Computed values

With r2SCAN+rVV10, we obtain for the reaction C3H9Si* + H2O → C3H10OSi + H* at a full inhibitor layer of (dimethylamino)trimethylsilane (bound by SiMe3(NMe2) + H* → SiC3H9* + C2H7N; 2.8 per nm²) on OH-covered wurtzite CoO(0001) (5.7 bridging OH/nm²) as a model for the native oxide on Co (lateral cell area: 1.40 nm²) a length of the H-O bond created by the reaction, measured in the product of 0.96 Å.

With transition-state theory on ωB97M-V//r2SCAN+rVV10, we obtain for (tert-butylimido)tris(dimethylamido)tantalum adsorbed on a full inhibitor layer of (dimethylamino)trimethylsilane (bound by SiMe3(NMe2) + H* → SiC3H9* + C2H7N; 2.8 per nm²), less one molecule per cell, on amorphous SiO2 with 4.1 OH per nm² (1.45 nm² cell) (remark: not checked against measurements; one patch of a glass that a learned potential made; the slab has a lower form; with estimated vibrations) a 150 °C rate constant for desorption as the intact molecule, as log10(k/s⁻¹) of 10.7 and a 250 °C rate constant for desorption as the intact molecule, as log10(k/s⁻¹) of 12.5.

Calculations on MoF6 adsorbed on a-InGaZnO4 with a surface OH coverage of 6.9 per nm² (lateral cell area: 1.16 nm²) with transition-state theory on ωB97M-V//r2SCAN+rVV10 (remark: not checked against measurements; a lower, reacted state exists; includes a rearrangement of the surface; one patch of a glass that a learned potential made; the slab has a lower form) yield an Arrhenius activation energy of molecular desorption at 250 °C of 2.20 eV, a 150 °C rate constant for desorption as the intact molecule, as log10(k/s⁻¹) of -8.3, a 250 °C rate constant for desorption as the intact molecule, as log10(k/s⁻¹) of -3.3, a 350 °C rate constant for desorption as the intact molecule, as log10(k/s⁻¹) of 0.1 and a 450 °C rate constant for desorption as the intact molecule, as log10(k/s⁻¹) of 2.5.

Calculations on tetrakis(dimethylamido)hafnium adsorbed on a-HfO2 (F coverage: 6.7 nm⁻²) (lateral cell area: 1.19 nm²) with transition-state theory on rev-vdW-DF2//r2SCAN+rVV10 (remark: not checked against measurements; one patch of a glass that a learned potential made; the slab has a lower form) yield an Arrhenius activation energy of molecular desorption at 250 °C of 2.12 eV, a 150 °C rate constant for desorption as the intact molecule, as log10(k/s⁻¹) of -2.1, a 250 °C rate constant for desorption as the intact molecule, as log10(k/s⁻¹) of 2.8, a 350 °C rate constant for desorption as the intact molecule, as log10(k/s⁻¹) of 6.0 and a 450 °C rate constant for desorption as the intact molecule, as log10(k/s⁻¹) of 8.4.

Calculations on the reaction C2F3O* + H2 → C2HF3O + H* at a full inhibitor layer of CF3COOH (bound by CF3COOH → C2OF3* + O* + ½ H2; 3.9 per nm²) on clean Mo(110) (lateral cell area: 1.54 nm²) with r2SCAN+rVV10 yield a transition-state Bader charge of the reacting O atom of -1.08 e and a transition-state Bader charge of the reacting C atom of 0.06 e.

Calculations on the reaction N-H* + Ru(PhEt)(Et-chd) → N-Ru(Et-chd)(PhEt·H)* (Ru(PhEt)(Et-chd) = (1-ethyl-1,4-cyclohexadiene)(ethylbenzene)ruthenium) on amorphous Si2N2O substrate exposing 1.7 NH2, 3.4 OH and 3.4 NH sites per square nanometer (lateral cell area: 1.18 nm²) with optB88-vdW//r2SCAN+rVV10 (remark: r2SCAN+rVV10 missed its lab check on barriers; a lower path may exist; crowded by its periodic images; its edge-sharing tetrahedra may be unusually reactive; one patch of a glass that a learned potential made; the slab has a lower form) yield an energy barrier with respect to the adsorbed state of 1.99 eV and a TS energy relative to separated reactants of 0.81 eV.

Calculations on the reaction Mo(cht)(CO)2* + H2 → Mo(cht)(CO)2(H2) (which leaves the surface) on AlN(0001), with NH2 on three in four of the top Al atoms and NH3 on the rest, carrying the product of Mo(cht)(CO)3 → Mo(cht)(CO)2* + CO (1.00 nm² supercell, gas pressure 10 Pa) with transition-state theory on HSE06-D3(BJ)//r2SCAN+rVV10 (remark: not checked against measurements; a higher saddle may lie on the way; an unconfirmed saddle; the polar slab has an unscreened field) yield a lg(r_net / s⁻¹) per site, competing pathways excluded, T = 150 °C of -3.6, a lg(r_net / s⁻¹) per site, competing pathways excluded, T = 250 °C of -2.1, a lg(r_net / s⁻¹) per site, competing pathways excluded, T = 350 °C of -1.1 and a lg(r_net / s⁻¹) per site, competing pathways excluded, T = 450 °C of -0.4.

With r2SCAN+rVV10, we obtain for the reaction Ru(tmm)(CO)3 → Ru(tmm)(CO)2* + CO* (Ru(tmm)(CO)3 = tricarbonyl(trimethylenemethane)ruthenium) at a full inhibitor layer of butanoic acid (bound by nPrCOOH → C4H7O2* + ½ H2; 6.1 per nm²), less one molecule per cell, on clean Cu(111) (lateral cell area: 1.48 nm²) (remark: not checked against measurements; the inhibitors move aside, over an unknown barrier) an energy of the adsorbed products relative to the separated reactants of 1.24 eV.

With rev-vdW-DF2//r2SCAN+rVV10, we obtain for MoO2Cl2 adsorbed on a full inhibitor layer of benzaldehyde (bound by benzaldehyde → benzaldehyde*; 2.2 per nm²) on bare TiN(100) surface (lateral cell area: 1.78 nm²) (remark: not checked against measurements; its electronic state is in doubt) a molecular ΔE_ads (negative for binding) of -1.39 eV.

With r2SCAN+rVV10, we obtain for MoO2Cl2 adsorbed on a full inhibitor layer of (dimethylamino)trimethylsilane (bound by SiMe3(NMe2) → SiC5H14N* + ½ H2; 2.0 per nm²) on pristine tetragonal W2N(001) adopting the β-Mo2N structure (lateral cell area: 1.46 nm²) (remark: its electronic state is in doubt; the slab has a lower form) a d_min(Cl_molecule–W_surface) of 2.48 Å, a d_min(O_molecule–W_surface) of 1.92 Å, a vertical distance of the precursor's Mo above the undisturbed layer's highest heavy atom of -2.8 Å and a Bader net charge of the adsorbate of -1.78 e.

Calculations on the reaction Si-H* + Hf(MeCp)2Me(OMe) → Si-Hf(MeCp)2(OMe)* + CH4 (Hf(MeCp)2Me(OMe) = methoxo(methyl)bis(methylcyclopentadienyl)hafnium) on 4H-SiC(0001), with one H on each top Si atom (0.98 nm² cell) with optB88-vdW//r2SCAN+rVV10 (remark: not checked against measurements; on the hexagonally stacked one of this polytype's two terraces) yield an energy of the adsorbed products relative to the separated reactants of -0.20 eV, a reaction energy from the separated reactants to the separated products of 0.06 eV and a gaseous product desorption energy of 0.26 eV.

Calculations on bis(ethylcyclopentadienyl)ruthenium adsorbed on a full inhibitor layer of butanethiol (bound by BuSH → C4H9S* + ½ H2; 5.7 per nm²), less one molecule per cell, on (0001)-oriented Ru with a (2×2) superstructure of hcp-bound O (one O per four surface Ru atoms) (lateral cell area: 1.76 nm²) with r2SCAN+rVV10 (remark: the reference layer relaxed to a lower form) yield a d_min(H_molecule–H_inhibitor) of 2.19 Å, a vertical distance of the precursor's Ru above the undisturbed layer's highest heavy atom of 2.6 Å and a Bader net charge of the adsorbate of 0.00 e.

Calculations on the reaction O-H* + HfCp(NMe2)3 → O-Hf(NMe2)3* + CpH (with further changes of bonds; HfCp(NMe2)3 = (cyclopentadienyl)tris(dimethylamido)hafnium) on hydroxylated rutile SnO2(110), with 4.7 terminal OH and 4.7 bridging OH per nm² (lateral cell area: 1.29 nm²) with HSE06-D3(BJ)//r2SCAN+rVV10 (remark: not checked against measurements; other bonds change too; sensitive to the slab's thickness) yield a reaction energy from the separated reactants to the separated products of -1.66 eV.

Calculations on H2 adsorbed on β-Si3N4(0001) with 6.0 OH and 6.0 NH per nm², carrying the product of Mo(cht)(CO)3 → Mo(cht)(CO)2* + CO (1.50 nm² cell) with r2SCAN+rVV10 (remark: the precursor's own reaction is doubtful; the slab has a lower form) yield a change in the cell's dipole moment on adsorption (positive if its positive end points outward) of 0.00 e Å, a zero-point vibrational energy correction to E_ads of 0.05 eV and an entropy change on adsorption (harmonic approximation, 250 °C, 1 bar) of -70 J/(mol K).

Calculations on the reaction Mo(cht)(CO)3 → Mo(cht)(CO)2* + CO* (Mo(cht)(CO)3 = tricarbonyl(cycloheptatriene)molybdenum) at a full inhibitor layer of butanal (bound by butanal → C4H7O* + ½ H2; 4.0 per nm²) on clean W(110) (1.48 nm² supercell, gas pressure 10 Pa) with transition-state theory on r2SCAN+rVV10 (remark: not checked against measurements; from a constrained structure, not a true saddle; the inhibitors move aside, over an unknown barrier; the product can fall back, so it assumes a further step that takes 1 s; with estimated vibrations) yield a lg(r_net / s⁻¹) per site, competing pathways excluded, T = 150 °C of -16.1, a lg(r_net / s⁻¹) per site, competing pathways excluded, T = 250 °C of -14.0 and a lg(r_net / s⁻¹) per site, competing pathways excluded, T = 350 °C of -13.9.

Calculations on the reaction [C6H6N]* + WOCl4 → Cl* + [C6H6N]WOCl3 at a full inhibitor layer of aniline (bound by aniline + OH* → C6H6N* + H2O; 4.5 per nm²) on a-Al2O3 with a surface OH coverage of 7.2 per nm² (1.11 nm² supercell, gas pressure 10 Pa) with transition-state theory on optB88-vdW//r2SCAN+rVV10 (remark: not checked against measurements; from a constrained structure, not a true saddle; one patch of a glass that a learned potential made; the constraint may raise the top; the slab has a lower form; with estimated vibrations) yield a lg(r_net / s⁻¹) per site, competing pathways excluded, T = 250 °C of -17.7, a lg(r_net / s⁻¹) per site, competing pathways excluded, T = 400 °C of -13.8 and a lg(r_net / s⁻¹) per site, competing pathways excluded, T = 550 °C of -11.3.

Calculations on the initial uptake of trichloro(cyclopentadienyl)hafnium with no inhibitor on disordered RuO2 layer on an Ru(0001) substrate, with 3.8 OH per nm² as a model of ruthenium's native oxide, versus an amorphous SiO2 surface with 4.1 OH per nm² (gas-phase precursor at a pressure of 10 Pa) with transition-state theory on optB88-vdW//r2SCAN+rVV10 (no better than guessing on published processes) (remark: r2SCAN+rVV10 missed its lab check on sticking probabilities; first steps on ideal surfaces, not a film's selectivity; one patch of a glass that a learned potential made; the slab has a lower form; this approach missed its lab check on selectivity; uptake on SiO2 may be too low; uptake on oxidised Ru may be too high) yield a log10 of the uptake rate on oxidised Ru over that on SiO2 at 150 °C of 0.2, a log10 of the uptake rate on oxidised Ru over that on SiO2 at 250 °C of 1.0 and a log10 of the uptake rate on oxidised Ru over that on SiO2 at 350 °C of 1.8.

With optB88-vdW//r2SCAN+rVV10, we obtain for the reaction HfCl4 → HfCl3* + Cl* at a full inhibitor layer of aniline (bound by aniline → C6H6N* + ½ H2; 2.4 per nm²) on clean Ta(110) (lateral cell area: 1.23 nm²) (remark: not checked against measurements) an energy of the adsorbed products relative to the separated reactants of -0.67 eV.

With transition-state theory on rev-vdW-DF2//r2SCAN+rVV10, we obtain for the reaction Ru(C5H5)(CO)2* + H2 → RuH(CO)2* + CpH on a-Ta2O5 with 4.7 OH nm⁻², bearing O-Ru(C5H5)(CO)2* from O-H* + CpRu(CO)2Et → O-Ru(C5H5)(CO)2* + C2H6 (1.27 nm² supercell, gas pressure 10 Pa) (remark: not checked against measurements; a higher saddle may lie on the way; one patch of a glass that a learned potential made; other bonds change too; the slab has a lower form) a lg(r_net / s⁻¹) per site, competing pathways excluded, T = 150 °C of -12.8, a lg(r_net / s⁻¹) per site, competing pathways excluded, T = 250 °C of -9.9, a lg(r_net / s⁻¹) per site, competing pathways excluded, T = 350 °C of -8.0 and a lg(r_net / s⁻¹) per site, competing pathways excluded, T = 450 °C of -6.5.

Calculations on (2,4-dimethylpentadienyl)(ethylcyclopentadienyl)ruthenium adsorbed on bare C54-TiSi2(001) (1.57 nm² cell) with rev-vdW-DF2//r2SCAN+rVV10 (remark: not checked against measurements; its electronic state is in doubt; the adsorbed molecule has a nearly broken bond; the slab has a lower form) yield a molecular ΔE_ads (negative for binding) of -2.65 eV.

Calculations on the reaction Ru(C5H5)* + H2 → RuH(C5H5)* + H* (with that H on an atom that held the fragment) on amorphous TiO2 (4.1 OH/nm²) after O-H* + RuCp2 → O-Ru(C5H5)* + CpH (1.46 nm² supercell, gas pressure 10 Pa) with transition-state theory on rev-vdW-DF2//r2SCAN+rVV10 (remark: not checked against measurements; a lower path may exist; one patch of a glass that a learned potential made; the path runs on past a lower product) yield a log kb (base 10, backward reaction, s⁻¹) at 250 °C of 10.1.

Calculations on tricarbonyl(cycloheptatriene)molybdenum adsorbed on bare Co(0001) (0.84 nm² cell, gas at 10 Pa) with transition-state theory on r2SCAN+rVV10 yield a log10 θ_mol,eq (fractional, non-reactive) at 250 °C of 0.0.

Calculations on tricarbonyl(cycloheptatriene)molybdenum adsorbed on bare cubic TaN(100), distorted (1.54 nm² cell) with rev-vdW-DF2//r2SCAN+rVV10 (remark: not checked against measurements; a structure isn't fully relaxed; its electronic state is in doubt; the adsorbed molecule has a nearly broken bond; the ideal slab's distortion is peculiar to this cell) yield a molecular ΔE_ads (negative for binding) of -3.23 eV.

With rev-vdW-DF2//r2SCAN+rVV10, we obtain for the reaction C2H3O2* → CH3* + CO2 at a full inhibitor layer of acetic acid (bound by AcOH + OH* → C2H3O2* + H2O; 3.8 per nm²) on disordered RuO2 on Ru(0001) with an OH density of 3.8 nm⁻² (ruthenium native-oxide model) (lateral cell area: 1.57 nm²) (remark: r2SCAN+rVV10 missed its lab check on layers' densities and losses; its electronic state is in doubt; one patch of a glass that a learned potential made) a ΔE_rxn to the adsorbed products of 1.19 eV, a ΔE_rxn to the separated products of 1.71 eV and a gaseous product desorption energy of 0.52 eV.

With optB88-vdW//r2SCAN+rVV10, we obtain for the reaction O-H* + MoCl5 → O-MoCl4* + HCl at a full inhibitor layer of bis(dimethylamino)dimethylsilane (bound by SiMe2(NMe2)2 + H* → SiC4H12N* + C2H7N; 2.0 per nm²), less one molecule per cell, on amorphous MoO3, OH coverage 4.1 nm⁻² (native MoOx model) (lateral cell area: 1.46 nm²) (remark: not checked against measurements; one patch of a glass that a learned potential made; the reference layer relaxed to a lower form) an energy of the adsorbed products relative to the separated reactants of -1.23 eV and a reaction energy from the separated reactants to the separated products of -0.95 eV.

Calculations on MoCl5 adsorbed on a full inhibitor layer of (dimethylamino)trimethylsilane (bound by SiMe3(NMe2) + H* → SiC3H9* + C2H7N; 3.4 per nm²) on Si(100)-2×1 fully covered by H–Si–Si–OH dimers with the same orientation along the row (lateral cell area: 1.18 nm²) with transition-state theory on r2SCAN+rVV10 (remark: not checked against measurements; with estimated vibrations) yield an Arrhenius activation energy of molecular desorption at 400 °C of 0.52 eV, a lg(A/s⁻¹) for desorption of the undissociated molecule, T = 400 °C of 16.5, a 250 °C rate constant for desorption as the intact molecule, as log10(k/s⁻¹) of 11.5 and a 400 °C rate constant for desorption as the intact molecule, as log10(k/s⁻¹) of 12.7.

Calculations on the reaction [C6H6N]* + MoCl5 → Cl* + [C6H6N]MoCl4 at a full inhibitor layer of aniline (bound by aniline + OH* → C6H6N* + H2O; 4.9 per nm²), less one molecule per cell, on OH-terminated wurtzite ZnO(0001) with a bridging hydroxyl density of 5.6 nm⁻² (1.44 nm² supercell, gas pressure 10 Pa) with transition-state theory on optB88-vdW//r2SCAN+rVV10 (remark: not checked against measurements; from a constrained structure, not a true saddle; the adsorbed precursor is ionized, so this holds only at about one per cell; the polar slab has an unscreened field; the reference layer relaxed to a lower form; with estimated vibrations) yield an Arrhenius activation energy for reaction from the adsorbed state (400 °C) of 1.72 eV and a log10(k/s⁻¹) from the adsorbed state at 400 °C of -0.8.

With transition-state theory on HSE06-D3(BJ)//r2SCAN+rVV10, we obtain for H2O adsorbed on a full inhibitor layer of butylphosphonic acid (bound by BuPO3H2 + OH* → PC4H10O3* + H2O; 1.4 per nm²) on amorphous WO3, OH coverage 4.1 nm⁻² (native WOx model) (lateral cell area: 1.46 nm²) (remark: r2SCAN+rVV10 missed its lab check on layers' densities and losses; one patch of a glass that a learned potential made) an Arrhenius activation energy of molecular desorption at 250 °C of 0.51 eV, a 150 °C rate constant for desorption as the intact molecule, as log10(k/s⁻¹) of 10.4, a 250 °C rate constant for desorption as the intact molecule, as log10(k/s⁻¹) of 11.6, a 350 °C rate constant for desorption as the intact molecule, as log10(k/s⁻¹) of 12.3 and a 450 °C rate constant for desorption as the intact molecule, as log10(k/s⁻¹) of 12.9.